Calculated properties

BaSrSi2 in Amm2 by r2SCAN => electron–phonon coupling constant λ 0.17, relative contribution of the three lowest phonon branches to λ 24 %, superconducting transition temperature 0.00 K, anisotropic superconducting transition temperature 0.00 K, electronic specific heat coefficient γ including electron-phonon enhancement 2.9 mJ/(K² mol of formula units), total DOS at the Fermi level (both spins) 0.27 per eV per atom